First-principles data

* NaLiNb2O6 (space group R3): DFT-PBEsol lattice constant a 5.337 Å, unit-cell edge length c 13.81 Å, crystal density 4.559 g cm⁻³, mean distance to the closest neighbouring atom 1.957 Å
* double perovskite Cs₂NaScCl₆: DFT-PBEsol Poisson's ratio (Voigt–Reuss–Hill average) 0.262, v_L (polycrystal) 3.525 km/s, transverse acoustic velocity v_T in polycrystalline form 2.003 km/s, Debye temperature (elastic) 217.9 K